We ran HISS on Zn4BeS5 (space group I-4m2) and found that its B0 is 86 GPa.
We ran PET-OMat-S (machine-learned potential) on Ti3TaC4 (space group Cmmm) and found that its ΔEf is -0.87 eV/atom.
When BaNiO2 (space group Cmcm) is calculated with HSE (remark: without LO-TO splitting), the top zone-centre optical mode is 611 cm^-1.
When AuK2H (space group R-3m) is calculated with r²SCAN, the ΔEf is -0.25 eV/atom.
When Sc2S2Te (space group Immm) (+4.5% (100) biaxial strain) is calculated with r²SCAN, the calculated band gap Eg is 0.91 eV.
We ran GGA-PBEsol on InCa3O (space group Pm-3m) (remark: without LO-TO splitting) and found that its top zone-centre optical mode is 271 cm^-1.
We ran GGA-PBEsol on PbZn2CdSe2Te2 (space group Cm) and found that its unit cell dimension a is 15.22 Å, its lattice parameter b is 4.249 Å, its lattice parameter c is 6.774 Å, its mass density is 6.620 g/cm³, its mean nearest-neighbour distance is 2.569 Å and its β (conventional cell) is 98.42 degrees.
When Cr4NbHf (space group F-43m) (+3% (110) biaxial strain) is calculated with r²SCAN, the lowest zone-centre optic mode frequency (negative when imaginary) is 163.3 cm^-1.
When HgAg2SiTeSe3 (space group Pmn21) is calculated with r2SCANh+SOC, the atomic volume is 26.9 A^3/atom.
When W5Mo4 (space group P-3m1) is calculated with r²SCAN, the atomic volume is 15.8 A^3/atom.
When NbTaCN (space group P-6m2) is calculated with GGA-PBEsol, the atomic volume is 11.0 A^3/atom.
We ran PET-OMAD-S (machine-learned potential) on Sn2Se3S (space group Fmm2) (on the lattice of Pb2Se3S) (remark: without LO-TO splitting) and found that its top zone-centre optical mode is 331 cm^-1.
When Al2Fe2La2C (space group C2/m) is calculated with r²SCAN, the atomic volume is 19.1 A^3/atom.
When RbAgBr2 (space group R-3m) is calculated with r2SCAN0+SOC, the calculated lowest direct band-gap energy E_dir is 4.635 eV.
When V2Ta5 (space group R-3m) is calculated with GGA-PBEsol, the lowest zone-centre optic mode frequency (negative when imaginary) is 84.07 cm^-1, the phonon resistivity ρph perpendicular to c at T = 300 K is 26.82 uOhm cm, the e-ph resistivity at 300 K (I ∥ c) is 24.25 uOhm cm, the λ is 0.925 and the electron MFP at 300 K is 2.544 nm.
We ran HSE on Al2Ga2PAs3 (space group R3m) (using the In2Al2PAs3 cell parameters) and found that its calculated band gap Eg is 1.23 eV.